DFT results

Task: estimate the PET-OMat-S (machine-learned potential) result for the (010) surface of RbCo3O6 [C2/m] (4.2 Å film).
Answer: surface formation energy 0.88 J/m^2

Q: What does SevenNet-0 (machine-learned potential) give for gold on the iron site in Ir3Fe [Pm-3m] (1-in-8 replacement)?
A: The substitution energy is 1.68 eV.

Task: estimate the HSE06 result for fluorine on the oxygen site (next to 3 Ga and 1 Ni) in inverse spinel nickel gallate [Imma] (1-in-16 replacement) (remark: not the ground state).
Answer: substitution energy 1.66 eV

Q: What does HSE06 give for yttrium on the lanthanum site in CuPdLaCa [Amm2] (1-in-6 replacement)?
A: The average DOS within approximately ±0.4 eV of the Fermi level is 0.544 states/eV per atom.

Q: What does optB86b-vdW give for the (11-20) surface of Al4InP4As [R3m] (7.9 Å thick film) (remark: doubtful: it includes the strain energy of another functional's geometry)?
A: The surface formation energy is 0.95 J/m^2.

Task: estimate the PBEsol result for the (11-20) surface of Al2VTi3N2 [P3m1] (4.4 Å thick film).
Answer: average DOS within approximately ±0.2 eV of the Fermi level 0.578 states/eV per atom

Task: estimate the PBEsol result for bismuth on the germanium site in Rh7Sc4Ge6 [Im-3m] (doped with 8.33% bismuth).
Answer: average DOS within approximately ±0.4 eV of the Fermi level 0.421 states/eV per atom

Task: estimate the r2SCAN result for In2Pd5Ge [Pbam].
Answer: average DOS within approximately ±0.4 eV of the Fermi level 0.352 states/eV per atom

Task: estimate the HSE06 result for Al4CoPtRu2 [P4/mmm].
Answer: theoretical energy gap 0.00 eV

Q: What does PBEsol give for the (11-20) surface of BiKSeTe [R3m] (6.6 Å thick film)?
A: The ionization potential (IP) is 4.34 eV.

Q: What does N12 give for the (100) surface of H2MnOCl2 [Pnma] (4.4 Å thick film)?
A: The electron affinity is 3.88 eV.

Q: What does GLLB-SC give for 8H-silicon carbide?
A: The theoretical largest energy gap near the Fermi level is 3.044 eV and the theoretical HOMO-LUMO gap is 3.044 eV.
In the lab, it shows a band gap of 2.86 eV (8H, indirect, exciton gap).

Q: What does DD-r2SCANH give for Te substituting for S (site 6 of 7) in Ag4CdGe2S7 [Cc] (1 in 14)?
A: The theoretical largest energy gap near the Fermi level is 2.050 eV and the theoretical HOMO-LUMO gap is 2.050 eV.

Task: estimate the PBEsol result for BiCuSrSe3 [P21/m].
Answer: bulk modulus K 46 GPa

Q: What does r2SCAN give for the (100) surface of InTi3N [C2/m] (4.4 Å thick film)?
A: The mean NN distance is 2.220 Å, the separation of the film's two opposite outermost atomic planes is 2.556 Å and the closest atom–atom distance is 2.031 Å.

Task: estimate the r2SCAN result for Al5Rh6Mn [Cmmm].
Answer: net magnetization 0.39 μB/atom

Task: estimate the r2SCAN result for Sb substituting for As (4-fold site) in Ca2Cu4GeAs3 [C222] (1 in 9).
Answer: substitution energy 0.43 eV

Task: estimate the PBEsol result for the (11-20) surface of SrAgBi [R-3m] (7.5 Å film).
Answer: average DOS within approximately ±0.2 eV of the Fermi level 0.381 states/eV per atom

Q: What does PBEsol give for Rh substituting for Co in Fe2CoGe [F-43m] (1 in 8)?
A: The substitution energy is -0.11 eV.

Task: estimate the r2SCAN result for Ru2HfSr3O9 [P-3m1].
Answer: theoretical energy gap 0.00 eV

Task: estimate the WC result for the (11-20) surface of ZrScN2 [R-3m] (9.6 Å thick film) (remark: doubtful: it includes the strain energy of another functional's geometry).
Answer: surface formation energy 3.15 J/m^2

Q: What does HSE06 give for iodine on the tellurium site in InHg2AgTe4 [I-42m] (1-in-16 replacement)?
A: The theoretical largest energy gap near the Fermi level is 0.446 eV and the theoretical HOMO-LUMO gap is 0.000 eV.

Task: estimate the HSE06 result for the (010) surface of Cu2NiTi [P21/m] (7.5 Å thick film).
Answer: average DOS within approximately ±0.2 eV of the Fermi level 0.443 states/eV per atom

Task: estimate the PBEsol+DMFT result for a neutral chromium vacancy in HfGaCr3Se8 [R3m] (26-site supercell).
Answer: maximum long-time d-shell magnetic moment in the paramagnetic phase 3.219 Bohr magnetons and largest equal-time local magnetic moment of any d shell 3.436 Bohr magnetons

Q: What does HISS give for PrAsTe [Pnma]?
A: The maximum atom-resolved spin moment is 1.997 Bohr magnetons.

Task: estimate the PET-OMAD-S+D3(BJ) (machine-learned potential) result for PtSn4S5Se5 [Cm] (remark: without LO-TO splitting).
Answer: top zone-centre optical mode 306 cm^-1

Q: What does HSE06 give for Ga2AgNaTe4 [I-4]?
A: The V/N is 32.6 Å3/atom.

Task: estimate the PBEsol result for SnSi2GeSe8 [C2].
Answer: theoretical energy gap 1.39 eV

Q: What does r2SCAN+SOC give for ZnCaSi [P63/mmc]?
A: The average DOS within approximately ±0.4 eV of the Fermi level is 0.239 states/eV per atom.

Task: estimate the BLYP result for the (001) surface of Cs3H2F [Immm] (13.0 Å thick film).
Answer: ionization potential (IP) 2.46 eV

Task: estimate the EAM (force field) result for FeCo4Ni2Pd [Pm].
Answer: enthalpy of mixing ΔH_mix from the Pm end members FeCo4Pd3 and FeCo4Ni3 12.99 meV/atom

Task: estimate the HSE06 result for a neutral Zn vacancy (site 1 of 2) in Sr4Pd5Zn3 [P-6m2] (36-atom cell).
Answer: average DOS within approximately ±0.4 eV of the Fermi level 0.313 states/eV per atom